| crystal | system | theory | remark | result |
|---|---|---|---|---|
| Nb_2 cluster on the clean m-HfO2(-111) surface | putative global minimum, unreacted with the surface | DFT (PBEsol) | the same calculation in r2SCAN+rVV10 missed its lab check; rests on an intact structure that is metastable against reacting with the surface | binding energy per atom against isolated adatoms (positive if bound) 1.61 eV; energy to detach one atom as an isolated adatom 3.23 eV |
| Pt_6 cluster supported on a MoSe2 monolayer | putative global minimum, unreacted with the surface | DFT (PBEsol) | the same calculation in r2SCAN+rVV10 missed its lab check; the program warned about an electronic state | binding energy per atom against isolated adatoms (positive if bound) 0.93 eV; energy to detach one atom as an isolated adatom 1.52 eV; energy per atom relative to the bulk metal 2.05 eV; binding energy per atom against free atoms (positive if bound) 4.37 eV; energy to split into adsorbed clusters of 4 and 2 atoms 2.57 eV; energy to split into adsorbed clusters of 3 and 3 atoms 2.67 eV |
| clean TaC(100) surface with an adsorbed Al_5 cluster | putative global minimum, unreacted with the surface | DFT (PBEsol) | the same calculation in r2SCAN+rVV10 missed its lab check; a larger cell may hold a lower, longer shape | binding energy per atom against isolated adatoms (positive if bound) 0.32 eV; energy to detach one atom as an isolated adatom 0.22 eV; energy per atom relative to the bulk metal 0.11 eV; binding energy per atom against free atoms (positive if bound) 3.70 eV; energy to split into adsorbed clusters of 3 and 2 atoms 0.23 eV |
| clean ZrN(100) surface with an adsorbed Re_2 cluster | putative global minimum, unreacted with the surface | DFT (PBEsol) | the same calculation in r2SCAN+rVV10 missed its lab check | binding energy per atom against isolated adatoms (positive if bound) 0.83 eV; energy to detach one atom as an isolated adatom 1.65 eV; energy per atom relative to the bulk metal 3.14 eV; binding energy per atom against free atoms (positive if bound) 5.65 eV |
| Fe_6 on F-terminated TiN(111), F filling every site of the next N layer | putative global minimum, unreacted with the surface | RPBE | the same calculation in r2SCAN+rVV10 missed its lab check; a larger cell may hold a lower, longer shape; rests on an intact structure that is metastable against reacting with the surface; an idealized termination | binding energy per atom against isolated adatoms (positive if bound) 1.99 eV; energy to detach one atom as an isolated adatom 3.02 eV; energy per atom relative to the bulk metal 1.93 eV; binding energy per atom against free atoms (positive if bound) 2.34 eV; energy to split into adsorbed clusters of 4 and 2 atoms 4.18 eV; energy to split into adsorbed clusters of 3 and 3 atoms 4.69 eV |
| Nb_2 on the α-cristobalite SiO2(101) surface, surface F concentration 4.9 nm⁻² | putative global minimum, unreacted with the surface | rev-vdW-DF2 | the same calculation in r2SCAN+rVV10 missed its lab check; rests on an intact structure that is metastable against reacting with the surface; a cluster changed between flat and heaped in this method; the flat form isn't level | binding energy per atom against isolated adatoms (positive if bound) 2.57 eV; energy to detach one atom as an isolated adatom 5.14 eV; energy per atom relative to the bulk metal 4.32 eV |
| clean GaN(10-10) surface with an adsorbed W_6 cluster | putative global minimum, unreacted with the surface | HSE06+D3(BJ)//r2SCAN+rVV10 | the same calculation in r2SCAN+rVV10 missed its lab check; the intact adatom is only metastable; a larger cell may hold a lower, longer shape; the flat form isn't level | binding energy per atom against isolated adatoms (positive if bound) 1.70 eV |
| a 5-atom Fe cluster on bare Si(100), with buckled dimers (p(2×2)) | lowest form found, unreacted with the surface | DFT (PBEsol) | the same calculation in r2SCAN+rVV10 missed its lab check; an atom lies within the surface; includes the cost of raising sunken adatoms to the surface; the intact adatom is only metastable; rests on an intact structure that is metastable against reacting with the surface; the flat form isn't level | binding energy per atom against isolated adatoms (positive if bound) 0.03 eV |
| 2-atom Bi cluster on the Ir(111) surface | putative global minimum, unreacted with the surface | RPBE | the same calculation in r2SCAN+rVV10 missed its lab check | binding energy per atom against isolated adatoms (positive if bound) -0.05 eV; energy to detach one atom as an isolated adatom -0.10 eV; binding energy per atom against free atoms (positive if bound) 3.59 eV |
| clean MgO(100) surface with an adsorbed Fe_6 cluster | putative global minimum, unreacted with the surface | rev-vdW-DF2 | the same calculation in r2SCAN+rVV10 missed its lab check | binding energy per atom against isolated adatoms (positive if bound) 1.66 eV; energy to detach one atom as an isolated adatom 2.33 eV; energy per atom relative to the bulk metal 1.93 eV; binding energy per atom against free atoms (positive if bound) 3.11 eV; energy to split into adsorbed clusters of 3 and 3 atoms 3.65 eV |
| a 6-atom Nb cluster on monolayer WS2 | lowest form found, unreacted with the surface | HSE06+D3(BJ)//r2SCAN+rVV10 | the same calculation in r2SCAN+rVV10 missed its lab check; the intact adatom is only metastable | binding energy per atom against isolated adatoms (positive if bound) 2.24 eV |
| supported Sn_3 cluster on bare β-phase Si3N4(0001) | putative global minimum, unreacted with the surface | rev-vdW-DF2 | the same calculation in r2SCAN+rVV10 missed its lab check; a cluster changed between flat and heaped in this method; the surface is metastable, as it has a lower form | binding energy per atom against isolated adatoms (positive if bound) 0.32 eV; energy to detach one atom as an isolated adatom 0.67 eV |